{"compound": "4H-silicon carbide", "system": "chlorine on the carbon site complexed with vanadium on the silicon site, 4H polytype, charge +3, spin 1/2, on the quasi-cubic site of C and the quasi-cubic site of Si, about Cs symmetry, nucleus: Cl with 3 Si at 2.30 to 2.31 Å and 1 V at 2.47 Å, part of the defect, 2.47 Å from the atom with the most spin", "method": "HSE", "remark": "the isotropic part lacks core polarization; in a test radical the isotropic part was over 25% off the all-electron value", "principal ³⁵Cl hyperfine value (smallest in size) [MHz]": -3.45, "principal ³⁵Cl hyperfine value (middle in size) [MHz]": -4.44, "principal ³⁵Cl hyperfine value (largest in size) [MHz]": -5.80}